| Compound | Space group | Case | Theory | Remark | Average phonon-defect scattering rate at 1.5 THz due to force-constant changes only [ns⁻¹] | Average phonon-defect scattering rate at 2 THz due to force-constant changes only [ns⁻¹] | Average phonon-defect scattering rate at 3 THz due to force-constant changes only [ns⁻¹] | Average phonon-defect scattering rate at 4 THz due to force-constant changes only [ns⁻¹] | Average phonon-defect scattering rate at 6 THz due to force-constant changes only [ns⁻¹] |
|---|---|---|---|---|---|---|---|---|---|
| beta-Ga2O3 | C2/m | point defect Si_{O}, threefold-coordinated O site with two tetrahedral Ga neighbors, neutral charge state, Si relaxed off-center, defect concentration 1×10²⁰ cm⁻³ | r²SCAN + T-matrix and Boltzmann transport | this method missed its lab check | 2.7 | 13 | 120 | 120 | 130 |